Calculated properties

amorphous SiO₂ with 4.1 OH/nm², MoO2Cl2 adsorbed on a full inhibitor layer of pivalic acid (bound by tBuCOOH + OH* → C5H9O2* + H2O; 2.8 per nm²), less one molecule per cell,, surface cell area 1.45 nm², p = 10 Pa | transition-state theory on optB88-vdW//r2SCAN+rVV10 (remark: not checked against measurements; one patch of a glass that a learned potential made; the slab has a lower form; with estimated vibrations) | common logarithm of the fraction of sites occupied by the intact molecule at equilibrium at 400 °C, disregarding reactions: -8.6
amorphous Al₂O₃ with 7.2 OH/nm², HfCl4 adsorbed on a full inhibitor layer of ethanol (bound by EtOH + OH* → C2H5O* + H2O; 5.4 per nm²), less one molecule per cell,, surface cell area 1.11 nm², p = 10 Pa | transition-state theory on HSE06-D3(BJ)//r2SCAN+rVV10 (remark: not checked against measurements; one patch of a glass that a learned potential made; the slab has a lower form; with estimated vibrations) | common logarithm of the fraction of sites occupied by the intact molecule at equilibrium at 250 °C, disregarding reactions: 0.0
bare TiN(100), tetrakis(dimethylamido)molybdenum adsorbed on a full inhibitor layer of acetylacetone (enol) (bound by Hacac → C5H7O2* + ½ H2; 3.4 per nm²), 1.78 nm² cell, gas at 10 Pa | transition-state theory on r2SCAN+rVV10 (remark: not checked against measurements; its electronic state is in doubt; with estimated vibrations) | common logarithm of the fraction of sites occupied by the intact molecule at equilibrium at 250 °C, disregarding reactions: -10.2
a-Si₃N₄ slab terminated by NH₂ (4.3 nm⁻²) and NH (4.3 nm⁻²), tricarbonyl(trimethylenemethane)ruthenium adsorbed, surface cell area 1.16 nm², p = 10 Pa | transition-state theory on rev-vdW-DF2//r2SCAN+rVV10 (remark: not checked against measurements; one patch of a glass that a learned potential made; the slab has a lower form) | common logarithm of the fraction of sites occupied by the intact molecule at equilibrium at 250 °C, disregarding reactions: -8.4
clean W(110), pinacolborane adsorbed, surface cell area 1.13 nm², p = 10 Pa | transition-state theory on rev-vdW-DF2//r2SCAN+rVV10 (remark: this method missed its lab check on desorption) | common logarithm of the fraction of sites occupied by the intact molecule at equilibrium at 250 °C, disregarding reactions: 0.0
amorphous HfO2 with 6.7 OH per nm², tetrakis(ethylmethylamido)hafnium adsorbed on a full inhibitor layer of acetylacetone (enol) (bound by Hacac + OH* → C5H7O2* + H2O; 3.3 per nm²), less one molecule per cell,, 1.19 nm² cell, gas at 10 Pa | transition-state theory on rev-vdW-DF2//r2SCAN+rVV10 (remark: not checked against measurements; crowded by its periodic images; one patch of a glass that a learned potential made; with estimated vibrations) | common logarithm of the fraction of sites occupied by the intact molecule at equilibrium at 250 °C, disregarding reactions: -9.8
clean Ru(0001), tetrakis(dimethylamido)hafnium adsorbed on a full inhibitor layer of butanoic acid (bound by nPrCOOH → C4H7O2* + ½ H2; 6.3 per nm²), surface cell area 1.57 nm², p = 10 Pa | transition-state theory on r2SCAN+rVV10 (remark: not checked against measurements; with estimated vibrations) | common logarithm of the fraction of sites occupied by the intact molecule at equilibrium at 250 °C, disregarding reactions: -10.6
amorphous MoO₃ with 4.1 OH/nm² (model of the native oxide on Mo), MoO2Cl2 adsorbed on a full inhibitor layer of butylphosphonic acid (bound by BuPO3H2 + OH* → PC4H10O3* + H2O; 3.4 per nm²), surface cell area 1.46 nm², p = 10 Pa | transition-state theory on r2SCAN+rVV10 (remark: not checked against measurements; one patch of a glass that a learned potential made; with estimated vibrations) | common logarithm of the fraction of sites occupied by the intact molecule at equilibrium at 400 °C, disregarding reactions: -9.0